cubic boron monoarsenide, Ge_As, charge -1, defect conc. 1E20 cm-3, w/o free-carrier scattering
functional: HSE06 (partly with r2SCAN force constants) + T-matrix and Boltzmann transport
remark: the same calculation in r2SCAN missed its lab check on dopants that give free carriers; the change in the bonds probably reaches beyond the atoms calculated
lattice thermal conductivity at 300 K with a boundary scattering length of 20 nm: 24.8 W m⁻¹ K⁻¹
lattice thermal conductivity at 300 K with a boundary scattering length of 100 nm: 106 W m⁻¹ K⁻¹
lattice thermal conductivity at 300 K with a boundary scattering length of 1000 nm: 474 W m⁻¹ K⁻¹

elemental silicon, F_i, charge -1, defect conc. 1E20 cm-3, w/o free-carrier scattering
functional: r2SCAN + T-matrix and Boltzmann transport
remark: this method missed its lab check on dopants that give free carriers
κL (300 K, massless defect, IFC perturbation only): 116 W m⁻¹ K⁻¹

gallium(III) arsenide, vacancy on the As sublattice, defects of charge +1, ignoring scattering from mobile carriers
functional: PBEsol (partly with r2SCAN force constants) + T-matrix and Boltzmann transport
remark: the same calculation in r2SCAN missed its lab check on dopants that give free carriers; the defect's scattering is probably a little low; a lower structure may have been missed; this charge state may not be the stable one
phonon thermal conductivity at 300 K and a defect density of 1 × 10¹⁷ cm⁻³: 35.7 W m⁻¹ K⁻¹
phonon heat conductivity for 1 × 10¹⁸ defects per cubic centimetre at 300 K: 34.1 W m⁻¹ K⁻¹
300 K lattice thermal conductivity at a defect density of 1E19 cm-3: 26.5 W m⁻¹ K⁻¹
lattice thermal conductivity at 300 K for a defect concentration of 1 × 10²⁰ cm⁻³: 13.4 W m⁻¹ K⁻¹
lattice thermal conductivity κL (300 K, 1e21 defects/cm³): 4.80 W m⁻¹ K⁻¹

α-aluminium oxide [R-3c], Na_Al, q = -2, defect density 1×10²⁰ cm⁻³, without phonon-carrier scattering, orientational average
functional: HSE06 (partly with r2SCAN force constants) + T-matrix and Boltzmann transport
remark: the same calculation in r2SCAN missed its lab check on dopants that give free carriers
LTC at 300 K with the defect modelled solely by its mass difference ΔM: 37.2 W m⁻¹ K⁻¹

β-trisilicon tetranitride [P63/m], H_N, H relaxed away from the 2c N site (site on the triad axis), neutral charge state, mean over directions
functional: HSE06 (partly with r2SCAN force constants) + T-matrix and Boltzmann transport
remark: the same calculation in r2SCAN missed its lab check; this method makes the pure crystal's conductivity far too high; rough, as an atom is too loosely held to be harmonic
phonon thermal conductivity at 300 K and a defect density of 1 × 10¹⁷ cm⁻³: 204 W m⁻¹ K⁻¹
phonon heat conductivity for 1 × 10¹⁸ defects per cubic centimetre at 300 K: 199 W m⁻¹ K⁻¹
300 K lattice thermal conductivity at a defect density of 1E19 cm-3: 164 W m⁻¹ K⁻¹
lattice thermal conductivity at 300 K for a defect concentration of 1 × 10²⁰ cm⁻³: 79.1 W m⁻¹ K⁻¹

4H-SiC [P63mc], Ga on C's site, 4H polytype, hexagonal (h) C site, charge +1, 2 unpaired electrons, no free-carrier scattering, averaged over directions
functional: HSE06 (partly with r2SCAN force constants) + T-matrix and Boltzmann transport
remark: the same calculation in r2SCAN missed its lab check on dopants that give free carriers; the defect's scattering is probably a little low; leaves out scattering by the defect's spin or reorientation; from a small supercell, whose images affect the defect strongly
phonon thermal conductivity at 300 K and a defect density of 1 × 10¹⁷ cm⁻³: 465 W m⁻¹ K⁻¹
phonon heat conductivity for 1 × 10¹⁸ defects per cubic centimetre at 300 K: 426 W m⁻¹ K⁻¹
300 K lattice thermal conductivity at a defect density of 1E19 cm-3: 305 W m⁻¹ K⁻¹
lattice thermal conductivity at 300 K for a defect concentration of 1 × 10²⁰ cm⁻³: 146 W m⁻¹ K⁻¹

zinc-blende GeSi [F-43m], Pd on Si's site, ordered model, neutral, 1e20 defects/cm³
functional: r2SCAN + T-matrix and Boltzmann transport
remark: this method missed its lab check; may not be converged in the phonon mesh; rough, as its electronic state depends on the k-points; the real, disordered material conducts heat much less well; rough, as an atom is too loosely held to be harmonic
LTC at 300 K with the defect modelled solely by its mass difference ΔM: 63.9 W m⁻¹ K⁻¹
lattice thermal conductivity κL at 300 K including only the force-constant perturbation of the defect: 20.1 W m⁻¹ K⁻¹

carbon [Fd-3m], N_i, defects of charge +1, ignoring scattering from mobile carriers
functional: r2SCAN + T-matrix and Boltzmann transport
remark: this method missed its lab check on dopants that give free carriers; rough, as it's largely extrapolated to long waves
lattice thermal conductivity κL (300 K, 1e21 defects/cm³): 139 W m⁻¹ K⁻¹

wurtzite beryllia [P63mc], Mg_Be, q = -2, defect density 1×10²⁰ cm⁻³, without phonon-carrier scattering, orientational average
functional: HSE06 (partly with r2SCAN force constants) + T-matrix and Boltzmann transport
remark: the same calculation in r2SCAN missed its lab check on dopants that give free carriers
LTC at 300 K with the defect modelled solely by its mass difference ΔM: 261 W m⁻¹ K⁻¹

IGZO [R3m], Sn_Zn, ordered structure, charge state +2, phonon-carrier scattering neglected, defect concentration 1×10²⁰ cm⁻³, directionally averaged
functional: PBEsol (partly with r2SCAN force constants) + T-matrix and Boltzmann transport
remark: the same calculation in r2SCAN missed its lab check on dopants that give free carriers; the real, disordered material conducts heat much less well
LTC at 300 K with the defect modelled solely by its mass difference ΔM: 21.1 W m⁻¹ K⁻¹

zinc-blende InAs [F-43m], Cl on As's site, charge +2, no free-carrier scattering
functional: HSE06 (partly with r2SCAN force constants) + T-matrix and Boltzmann transport
remark: the same calculation in r2SCAN missed its lab check on dopants that give free carriers; the defect's scattering is probably a little low
phonon thermal conductivity at 300 K and a defect density of 1 × 10¹⁷ cm⁻³: 27.1 W m⁻¹ K⁻¹
phonon heat conductivity for 1 × 10¹⁸ defects per cubic centimetre at 300 K: 25.7 W m⁻¹ K⁻¹
300 K lattice thermal conductivity at a defect density of 1E19 cm-3: 19.8 W m⁻¹ K⁻¹
lattice thermal conductivity at 300 K for a defect concentration of 1 × 10²⁰ cm⁻³: 10.5 W m⁻¹ K⁻¹
lattice thermal conductivity κL (300 K, 1e21 defects/cm³): 4.32 W m⁻¹ K⁻¹

gallium(III) antimonide, Si_Ga, charge +1, defect conc. 1E20 cm-3, w/o free-carrier scattering
functional: PBEsol (partly with r2SCAN force constants) + T-matrix and Boltzmann transport
remark: the same calculation in r2SCAN missed its lab check on dopants that give free carriers; the host's gap nearly or wholly closes in this functional
LTC at 300 K with the defect modelled solely by its mass difference ΔM: 27.4 W m⁻¹ K⁻¹

aluminium nitride, C_Al, q = +1, defect density 1×10²⁰ cm⁻³, without phonon-carrier scattering, orientational average
functional: HSE06 (partly with r2SCAN force constants) + T-matrix and Boltzmann transport
remark: the same calculation in r2SCAN missed its lab check on dopants that give free carriers; the defect's scattering is probably a little low
lattice thermal conductivity at 300 K with a boundary scattering length of 20 nm: 30.4 W m⁻¹ K⁻¹
lattice thermal conductivity at 300 K with a boundary scattering length of 100 nm: 71.8 W m⁻¹ K⁻¹
lattice thermal conductivity at 300 K with a boundary scattering length of 1000 nm: 147 W m⁻¹ K⁻¹

magnesia, As_O, q = +1, S = 2/2, without phonon–carrier scattering, n_def = 1×10²⁰ cm⁻³
functional: PBEsol (partly with r2SCAN force constants) + T-matrix and Boltzmann transport
remark: the same calculation in r2SCAN missed its lab check on dopants that give free carriers; the defect's scattering is probably a little low; leaves out scattering by the defect's spin or reorientation
lattice thermal conductivity at 300 K with a boundary scattering length of 20 nm: 14.4 W m⁻¹ K⁻¹
lattice thermal conductivity at 300 K with a boundary scattering length of 100 nm: 20.7 W m⁻¹ K⁻¹
lattice thermal conductivity at 300 K with a boundary scattering length of 1000 nm: 26.8 W m⁻¹ K⁻¹

baddeleyite-type hafnium dioxide, H_i, charge state -1, free-carrier scattering neglected, defect concentration 1×10²⁰ cm⁻³, lattice parameters a < b < c
functional: PBEsol (partly with r2SCAN force constants) + T-matrix and Boltzmann transport
remark: the same calculation in r2SCAN missed its lab check on dopants that give free carriers; the defect's scattering is probably a little low; the host's anharmonic force constants fit less well than usual
lattice thermal conductivity along the a axis at 300 K: 11.4 W m⁻¹ K⁻¹
lattice contribution to the thermal conductivity along [010] at 300 K: 13.1 W m⁻¹ K⁻¹
lattice thermal conductivity perpendicular to the ab plane at 300 K: 9.88 W m⁻¹ K⁻¹

gallium(III) phosphide, Sb_Ga, charge +2, defect conc. 1E20 cm-3, w/o free-carrier scattering
functional: HSE06 (partly with r2SCAN force constants) + T-matrix and Boltzmann transport
remark: the same calculation in r2SCAN missed its lab check on dopants that give free carriers
LTC at 300 K with the defect modelled solely by its mass difference ΔM: 60.6 W m⁻¹ K⁻¹

alpha-gallia [R-3c], vacancy on the Ga sublattice, charge -3, defect conc. 1E20 cm-3, w/o free-carrier scattering
functional: HSE06 (partly with r2SCAN force constants) + T-matrix and Boltzmann transport
remark: the same calculation in r2SCAN missed its lab check on dopants that give free carriers; the defect's scattering is probably a little low; the change in the bonds probably reaches beyond the atoms calculated; a lower structure may have been missed; this charge state may not be the stable one
in-plane (⊥ c) lattice thermal conductivity at 300 K: 11.4 W m⁻¹ K⁻¹
lattice thermal conductivity along the c axis at 300 K: 12.5 W m⁻¹ K⁻¹

germanium, Cd_Ge, charge -2, defect conc. 1E20 cm-3, w/o free-carrier scattering
functional: HSE06 (partly with r2SCAN force constants) + T-matrix and Boltzmann transport
remark: the same calculation in r2SCAN missed its lab check on dopants that give free carriers
lattice thermal conductivity at 300 K with a boundary scattering length of 20 nm: 6.66 W m⁻¹ K⁻¹
lattice thermal conductivity at 300 K with a boundary scattering length of 100 nm: 12.6 W m⁻¹ K⁻¹
lattice thermal conductivity at 300 K with a boundary scattering length of 1000 nm: 21.2 W m⁻¹ K⁻¹

gallium(III) nitride, H_N, charge state 0, off-center H resembling a vacancy-interstitial pair, directional average
functional: HSE06 (partly with r2SCAN force constants) + T-matrix and Boltzmann transport
remark: the same calculation in r2SCAN missed its lab check; rough, as it's largely extrapolated to long waves; from a small supercell, whose images affect the defect strongly
lattice thermal conductivity κL (300 K, 1e21 defects/cm³): 25.4 W m⁻¹ K⁻¹

aluminium antimonide, Te_Sb, charge +1, defect conc. 1E20 cm-3, w/o free-carrier scattering
functional: PBEsol (partly with r2SCAN force constants) + T-matrix and Boltzmann transport
remark: the same calculation in r2SCAN missed its lab check on dopants that give free carriers
LTC at 300 K with the defect modelled solely by its mass difference ΔM: 40.6 W m⁻¹ K⁻¹

zinc-blende boron monophosphide, W_B, +1 charge state with 2 unpaired e⁻, excluding scattering by free carriers
functional: HSE06 (partly with r2SCAN force constants) + T-matrix and Boltzmann transport
remark: the same calculation in r2SCAN missed its lab check on dopants that give free carriers; leaves out scattering by the defect's spin or reorientation; from a small supercell, whose images affect the defect strongly
phonon thermal conductivity at 300 K and a defect density of 1 × 10¹⁷ cm⁻³: 527 W m⁻¹ K⁻¹
phonon heat conductivity for 1 × 10¹⁸ defects per cubic centimetre at 300 K: 484 W m⁻¹ K⁻¹
300 K lattice thermal conductivity at a defect density of 1E19 cm-3: 325 W m⁻¹ K⁻¹
lattice thermal conductivity at 300 K for a defect concentration of 1 × 10²⁰ cm⁻³: 113 W m⁻¹ K⁻¹

wurtzite ZnO [P63mc], interstitial F, charge -1, no free-carrier scattering, 1e20 defects/cm³, averaged over directions
functional: PBEsol (partly with r2SCAN force constants) + T-matrix and Boltzmann transport
remark: the same calculation in r2SCAN missed its lab check on dopants that give free carriers; the defect's scattering is probably a little low
lattice thermal conductivity at 300 K with a boundary scattering length of 20 nm: 8.91 W m⁻¹ K⁻¹
lattice thermal conductivity at 300 K with a boundary scattering length of 100 nm: 16.5 W m⁻¹ K⁻¹
lattice thermal conductivity at 300 K with a boundary scattering length of 1000 nm: 26.6 W m⁻¹ K⁻¹

BN [F-43m], Sb on B's site, neutral
functional: HSE06 (partly with r2SCAN force constants) + T-matrix and Boltzmann transport
remark: the same calculation in r2SCAN missed its lab check; from a small supercell, whose images affect the defect strongly
phonon thermal conductivity at 300 K and a defect density of 1 × 10¹⁷ cm⁻³: 895 W m⁻¹ K⁻¹
phonon heat conductivity for 1 × 10¹⁸ defects per cubic centimetre at 300 K: 833 W m⁻¹ K⁻¹
300 K lattice thermal conductivity at a defect density of 1E19 cm-3: 590 W m⁻¹ K⁻¹
lattice thermal conductivity at 300 K for a defect concentration of 1 × 10²⁰ cm⁻³: 226 W m⁻¹ K⁻¹

bixbyite indium sesquioxide, B_i, charge +3, defect conc. 1E20 cm-3, w/o free-carrier scattering
functional: r2SCAN + T-matrix and Boltzmann transport
remark: this method missed its lab check on dopants that give free carriers; the defect's scattering is probably a little low
lattice thermal conductivity at 300 K with a boundary scattering length of 20 nm: 3.07 W m⁻¹ K⁻¹
lattice thermal conductivity at 300 K with a boundary scattering length of 100 nm: 4.67 W m⁻¹ K⁻¹
lattice thermal conductivity at 300 K with a boundary scattering length of 1000 nm: 7.60 W m⁻¹ K⁻¹